Simulation summary

When C-doped GaP (F-43m, 3.9×10²⁰ cm⁻³, 1.56% of P sites substituted) (neutral dopants in a periodic supercell, undoped r2SCAN lattice parameters, without SOC) is calculated with LAK on r2SCAN geometries (remark: the same calculation in HSE06 missed its lab check), the calculated band gap change of the undoped host at the same hole concentration in a jellium background is 0.011 eV, the hole optical mass in the jellium-doped pure host at equal carrier density is 0.474 m_e and the unscreened Drude plasma frequency of the pure host with equivalent jellium-compensated hole doping is 1.06 eV.
When the Ag-doped Σ3 (111)[1-10] coherent twin grain boundary of fcc Rh (Rh-site substitution, solute areal density 3.2 nm⁻²) is calculated with PBEsol + Landauer transport (remark: the same calculation in r2SCAN missed its lab check on pure metals' clean boundaries; may not be converged), the ΔγGB (specific resistance change from the clean GB) is 0.12 fΩ m², the resistance–area product (RA) is 0.198 fΩ m², the mean electron reflectivity is 30.4 % and the specific Landauer conductance (per unit area) is 1.532 ×10¹⁵ S/m².
When Fe_1 on monolayer MoSe2 is calculated with rev-vdW-DF2 (remark: the same calculation in r2SCAN+rVV10 missed its lab check on barriers; the program warned about an electronic state; assumes that the spin changes freely along the path), the hopping diffusion barrier E_hop along the lowest-barrier direction is 0.877 eV.
When the aqueous-phase reaction between HF and Si(OH)3(CH2SiF3) forming Si(OH)3(CH3) and SiF4 (non-ionized species at 1 mol·L⁻¹ in pure water, solvent not modeled explicitly) is calculated with DLPNO-CCSD(T)/CBS//B3LYP-D4 plus ωB97M-V/SMD solvation (remark: checked against only a few measurements; the continuum hydrates HF too weakly), the reaction Gibbs energy ΔrG at 25 °C is -101.4 kJ mol⁻¹.
When an O atom (neighbours Ga at 1.86 Å (which has 4 O), Zn at 1.99 Å (4 O), Zn at 2.02 Å (3 O), Zn at 2.03 Å (5 O); 2.54 Å from the defect) at an O vacancy holding one H (charge +1; as H on metal; the missing O was bonded to 1 In, 1 Ga and 2 Zn; nearest metals Zn at 1.9 Å, Zn at 2.0 Å, Ga at 2.4 Å, In at 2.4 Å and Zn at 2.9 Å) in amorphous In-Ga-Zn-O (In:Ga:Zn = 1:3:6) is calculated with r2SCAN (remark: not checked against measurements; a learned potential made the glass; without the cell's charged background, about 0.2 eV higher per unit of positive charge; with the core hole its sign may differ), the O 1s binding energy shift without final-state effects, relative to the O average in the defect-free film is 0.71 eV and the initial-state chemical shift of the O 1s XPS binding energy from the same atom's defect-free value is 0.82 eV.
We ran r2SCAN on a vanadium dopant on a Hf site in hafnon (hafnium silicate) (net spin moment: 2 μB for charge -1, 3 μB for charge -2) (remark: such barriers missed their lab check, and real ones can be far lower) and found that its nonradiative electron capture barrier in the Marcus approximation, charge state -1 before capture is 0.03 eV and its Marcus activation energy for hole capture by the defect in charge state -2 is 2.33 eV.
When Zn2SnO4 (P4122) with 3.12% of the O sites occupied by Cl (1.5×10²¹ cm⁻³) (neutral dopants in a periodic cell, adjacent to 3 Zn and 1 Sn, pure-host r2SCAN lattice, point group 1 at the site, spin-orbit coupling excluded) is calculated with TASK on r2SCAN geometries (remark: not checked against measurements), the Fermi energy measured from the bottom of the conduction band for rigid filling of the undoped host bands with as many electrons is 1.286 eV and the DOS at the Fermi level in the rigid-band approximation (undoped host, same electron density) is 2.3e+21 per eV per cm³.
We ran rev-vdW-DF2 on the reaction Al(EtCp)* → Al* + (EtCp)* on Al/Ru-terminated RuAl(110) (remark: the barrier may be too low, as DFT didn't follow the whole path; DFT didn't follow the whole path) and found that its Al–C distance in the transition state, breaking bond is 2.70 angstrom, its absolute value of the transition-state imaginary frequency, frozen slab is 54 cm^-1, its total net Bader charge of the adsorbed species in the TS geometry is 0.61 e and its ΔZPE‡ (forward) is -0.09 eV.
When an O atom (bonded to 2 In and 2 Zn; 2.33 Å from the defect) at an O vacancy holding one H (charge -1; as H on metal; the missing O was bonded to 2 In and 2 Zn; nearest metals Zn at 1.7 Å, In at 1.8 Å, Zn at 2.0 Å, In at 2.4 Å and In at 3.5 Å) in amorphous In-Ga-Zn oxide (In:Ga:Zn = 2:1:3) is calculated with r2SCAN (remark: not checked against measurements; a learned potential made the glass; it may ionize in a larger cell; metals trap two of the electrons, and in HSE06 such forms are almost never as stable as charge +1; without the cell's charged background, about 0.2 eV higher per unit of positive charge; with the core hole its sign may differ), the O 1s binding energy shift without final-state effects, relative to the O average in the defect-free film is 0.20 eV and the initial-state chemical shift of the O 1s XPS binding energy from the same atom's defect-free value is 0.24 eV.
We ran PBE0-D3(BJ)//ωB97X-D3(BJ) on the gas-phase dissociative ionization e⁻ + TiEt4 → TiEt3⁺ (rearranged) + C2H5 + 2 e⁻ (remark: not checked against measurements) and found that its thermodynamic energy threshold E_thr at 0 K is 7.85 eV.
When the recoil ejection of Hf from the surface of bare monoclinic HfO2(-111) (kick 50° from the outward normal at a random open azimuth to the Hf atom, which has 6 Hf-O bonds to the surface and lies 0.91 Å below the highest atom, 1.31 nm² cell at 0 K, one trajectory after a recoil of 37.87 eV, the departing fragment being the kicked atoms with any ligands that hung on them, less any that have broken away) is calculated with r2SCAN molecular dynamics, the sphere-integrated spin magnetization of the escaping fragment at 12.81 fs is 0.00 μB, the sphere-integrated spin magnetization of the escaping fragment at 25.45 fs is 0.00 μB, the sphere-integrated spin magnetization of the escaping fragment at 39.56 fs is 0.34 μB, the sphere-integrated spin magnetization of the escaping fragment at 55.5 fs is 0.39 μB, the sphere-integrated spin magnetization of the escaping fragment at 73.73 fs is 0.37 μB and the sphere-integrated spin magnetization of the escaping fragment at 91.53 fs is 0.41 μB.
When an O atom (bonded to 1 Ga and 3 Zn; 3.71 Å from the defect) at an O vacancy with one H 4.8 Å away (charge -1; as H on metal; the missing O was bonded to 1 In and 2 Zn; the metals nearest to the vacant site are In at 1.4 Å, Zn at 2.0 Å, Zn at 2.5 Å, Zn at 3.1 Å and Zn at 3.3 Å) in amorphous In-Ga-Zn oxide (In:Ga:Zn = 1:1:2) is calculated with HSE06 on r2SCAN geometries (remark: such values missed their lab check; a learned potential made the glass; metals trap two of the electrons, and in HSE06 such forms are almost never as stable as charge +1), the ¹⁷O QCC (C_Q) is -2.24 MHz.
When the adsorbed Ta(CH3O)(NH2) species on the N-terminated (10-11) facet of ε-phase TaN is calculated with rev-vdW-DF2 (remark: this method missed its lab check), the formation energy referenced to solid Ta and gas-phase CH4, H2O, NH3 and H2 is -1.89 eV.
When the Fe-S pair (Fe_{Ga}–S_{O}) in monoclinic gallium oxide (charge +2, spin 5/2, on the O site with 3 Ga at a mean 1.91 Å and the Ga site with 6 O at a mean 2.00 Å, about C1 symmetry, nucleus: O with 3 Ga at 1.88 to 2.11 Å and 1 Fe at 1.95 Å, 1.95 Å from the atom with the most spin) is calculated with HSE06, the ¹⁷O hyperfine coupling (Axx + Ayy + Azz)/3 is -11.6 MHz, the ¹⁷O anisotropic HFCC A_aniso (A∥ = A_iso + 2A_aniso) is -3.59 MHz, the oxygen-17 quadrupole coupling constant (QCC) is -2.43 MHz, the electric field gradient asymmetry parameter is 0.04, the integrated spin magnetization in the atom's Voronoi volume is 0.140 electrons and the local s-channel spin population (PAW-sphere projection) is 0.007 electrons.
When a vanadium dopant on a Si site in beta-silicon nitride (charge -2, spin 3/2, about Cs symmetry, nucleus: Si with 4 N at 1.66 to 1.75 Å, 3.18 Å from the atom with the most spin, mean of 2 alike) is calculated with HSE06, the integrated spin magnetization in the atom's Voronoi volume is 0.010 electrons, the local s-channel spin population (PAW-sphere projection) is 0.005 electrons, the local p-channel spin population (PAW-sphere projection) is 0.004 electrons and the atomic d spin population ρd (PAW sphere) is 0.002 electrons.
When hexagonal CrSi2 (chromium disilicide) (space group P6222) (C40 phase, under uniaxial tensile stress along [2-1-10]) is calculated with r2SCAN, the strain perpendicular to both the pulling direction and [0001] at 1% axial extension is -0.1 %, the strain perpendicular to both the pulling direction and [0001] at 2.5% axial extension is -0.2 %, the strain perpendicular to both the pulling direction and [0001] at 5% axial extension is -0.3 %, the strain perpendicular to both the pulling direction and [0001] at 7.5% axial extension is -0.4 %, the strain perpendicular to both the pulling direction and [0001] at 10% axial extension is -0.4 % and the strain perpendicular to both the pulling direction and [0001] at 12.5% axial extension is -0.4 %.
We ran HSE06 on C on Al's site next to Ga on Al's site in α-Al2O3 (space group R-3c) (charge +3, spin 1, about C1 symmetry, nucleus: O with 4 Al at 1.87 to 2.07 Å, 2.44 Å from the atom with the most spin) (remark: the sign means little, as η is near 1) and found that its oxygen-17 quadrupole coupling constant (QCC) is 1.07 MHz and its electric field gradient asymmetry parameter is 0.98.
We ran r2SCAN ΔSCF on r2SCAN+rVV10 geometries on an O atom (in C12H9Co2O6; bonded to C, and to Ru of the surface; O-C 1.28 Å, O-surface Ru 2.11 Å) of reacted dicobalt hexacarbonyl tert-butylacetylene (split into C12H9Co2O6 (on O and Ru) and H (on Ru)) on Ru(0001) with a quarter monolayer of atomic oxygen adsorbed at hcp hollows in a (2×2) arrangement (surface coverage 0.57 nm⁻²) (remark: its lab check passed, but had no case like this; other products may be lower) and found that its O 1s binding energy (referenced to the Fermi level, calibrated to one measured line) is 530.52 eV.
We ran DD-PBE0 on HSE06 geometries on a substitutional Au dopant complexed with a vanadium interstitial in diamond cubic silicon (space group Fd-3m) (charge 0, spin 1, about C3v symmetry, nucleus: Au with 4 Si at 2.34 to 2.44 Å and 1 V at 2.58 Å, part of the defect, 2.58 Å from the atom with the most spin) and found that its integrated spin magnetization in the atom's Voronoi volume is -0.094 electrons.
We ran ωB97M-V//ωB97X-D3(BJ) on the gas-phase dissociation NiMe2(cod)⁺ (rearranged) → NiMe2⁺ + cod (cod: 1,5-cyclooctadiene) (remark: not checked against measurements) and found that its energy change on dissociation at 0 K is 4.13 eV.
When a shorted thin-film capacitor of wurtzite-structured Ga0.67Sc0.33N(0001) with Si-terminated NiSi2(111) as top and bottom electrodes (film 8 cation layers thick, zigzag-chain ordering of the rarer cation, CaF2-type NiSi2 coherently strained to the film, abrupt monodomain model) is calculated with RPBE on r2SCAN+rVV10 geometries (remark: the same calculation in HSE06 missed its lab check), the φBn at the interface where P points from the electrode into the film is 1.63 eV, the conduction-band offset from the electrode Fermi level (P toward the interface) is 1.56 eV, the p-type Schottky barrier with polarisation pointing away from the interface is 1.55 eV and the depth of the valence-band maximum below the electrode Fermi level (P toward the interface) is 1.62 eV.
We ran ωB97X-D3(BJ) on the entrance-channel complex of the gas-phase MoCl4F + HF → MoCl3F2 + HCl protolysis (doublet spin state) and found that its entropy minus the summed entropies of the isolated reactants, all at 1 bar and 298 K is -118.7 J/(mol K), its Σq_Hirshfeld (atoms of reactant 1) is -0.10 e and its Nα − Nβ on the first reactant fragment is 0.99.
We ran rev-vdW-DF2 on r2SCAN+rVV10 geometries on the reaction La-O + H2 → La-H + H-O of one molecule with one La-O bond in amorphous LaAlO3 (at one 2.5 Å bond picked as typical, with the attacked La bonded to 8 O, and the leaving O to 1 Al and 3 La at angles of 92°, 98° and 104° to the bond) (remark: barely checked against measurements; a learned potential made the glass; other bonds change too; probably about 0.2 eV too low, to judge by coupled cluster on molecules; the search is unsure in glasses with a metal; leaves out any barrier to the bond's final parting; includes a lasting rearrangement of the glass) and found that its reaction barrier measured from the free molecule and the empty glass is 1.79 eV.
When an O atom (bonded to 2 In and 1 Ga; 3.57 Å from the defect) at interstitial H (charge -1; as a hydroxyl; nearest metals In at 2.5 Å, In at 2.5 Å, In at 2.8 Å, In at 3.0 Å and In at 3.3 Å) in amorphous In-Ga oxide (In:Ga = 3:1) is calculated with LAK on r2SCAN geometries (remark: such values missed their lab check; a learned potential made the glass; it may ionize in a larger cell; metals trap two of the electrons, and in HSE06 such forms are almost never as stable as charge +1; includes a lasting rearrangement of the glass), the ¹⁷O QCC (C_Q) is 5.16 MHz.
We ran HSE06 on a Pb dopant on a Te site (Pb_{Te}) in α-tellurium dioxide (remark: this charge state isn't settled) and found that its d_min(Pb–O), q = +4 is 2.14 angstrom, its displacement of Pb from the lattice site in charge state +4 is 1.28 angstrom, its d_min(Pb–O), q = +3 is 2.19 angstrom, its displacement of Pb from the lattice site in charge state +3 is 1.07 angstrom, its d_min(Pb–O), q = 0 is 2.04 angstrom and its displacement of Pb from the lattice site in charge state 0 is 0.08 angstrom.
We ran DD-PBE0 on a-In-Si-Zn-O (In:Si:Zn = 3:1:2) containing an H_i defect (site mean) (remark: a learned potential made the glass; leaves out levels buried in the valence band, so may be too shallow) and found that its occupied H single-particle level referenced to the conduction band edge, charge -1 is -3.04 eV.
We ran DD-r2SCAN on the Y-H pair (Y_{Zr}–H_{i}) in ordered Hf0.5Zr0.5O2 (space group Pc) (spin-polarized, total moment 1 μB at charge state -1 and 0 μB at charge state -2, not the lowest-energy structure but a metastable one at charge state -1) (remark: one charge is never the lowest (negative U)) and found that its generalised configuration coordinate offset ΔQ between the -1 and -2 charge states is 5.07 amu^½ Å and its largest single-atom relaxation between charge states -1 and -2 is 0.56 angstrom.
When the surface reaction HCOOH(ads) → CHOH(ads) + O(ads) on Ir(111) precovered with 1.2 ethylcyclopentadienyl groups per nm² (A = 1.61 nm²) is calculated with r2SCAN+rVV10//rev-vdW-DF2 (remark: the same calculation in rev-vdW-DF2 missed its lab check on clean surfaces' barriers; any barrier to entering the layer is left out), the ETS − E(gas-phase reactant) is -0.09 eV.
When the Be-vacancy pair (Be_{Ga}–V_{N}) in alpha-gallium nitride (charge +1, spin 1/2, about C3v symmetry, nucleus: Ga with 3 N at 1.90 to 1.91 Å, with the most spin, mean of 3 alike) is calculated with DD-PBE0 on HSE06 geometries (remark: this charge is never the stable one; the isotropic part lacks core polarization), the ⁶⁹Ga isotropic hyperfine coupling is 159 MHz and the ⁶⁹Ga anisotropic hyperfine parameter b (A∥ = a + 2b) is 35.0 MHz.
When an O atom (neighbours Ga at 1.86 Å (which has 3 O), In at 2.01 Å (4 O), In at 2.15 Å (5 O); 2.48 Å from the defect) at an O vacancy holding one H (charge +1; as H on metal; the missing O was bonded to 2 In, 1 Ga and 1 Zn; nearest metals Ga at 1.9 Å, In at 2.3 Å, Zn at 2.5 Å, In at 2.7 Å and In at 3.9 Å) in amorphous In-Ga-Zn-O (In:Ga:Zn = 4:1:1) is calculated with HSE06 ΔSCF on r2SCAN geometries (remark: not checked against measurements; a learned potential made the glass; without the cell's charged background, about 0.2 eV higher per unit of positive charge), the EB(O 1s) − ⟨EB(O 1s, defect-free film)⟩ is 0.55 eV.
When monoclinic ZrO2 (zirconia) (space group P21/c) (baddeleyite, a < b < c, β = 99°, uniaxial tensile stress along [100]) is calculated with r2SCAN, the min. Zr-O distance at max. stress (neighbors defined at zero strain) is 2.07 angstrom, the maximum Zr–O bond length at peak stress (bonds as defined in the unstrained crystal) is 2.38 angstrom, the minimum O–O distance at maximum stress among atoms that are neighbors in the unstrained crystal is 2.56 angstrom and the length of the longest original O–O bond at the stress maximum is 2.66 angstrom.
We ran LAK on r2SCAN geometries on an O atom (bonded to 2 Ga and 2 Zn; 3.06 Å from the defect) at interstitial H (charge -1; as H on metal; nearest metals Zn at 1.6 Å, Zn at 1.7 Å, Zn at 2.8 Å, Ga at 3.0 Å and Zn at 3.1 Å) in amorphous Ga-Zn oxide (Ga:Zn = 2:1) (remark: such values missed their lab check; a learned potential made the glass; usually not the lowest form at this charge) and found that its ¹⁷O QCC (C_Q) is -1.41 MHz.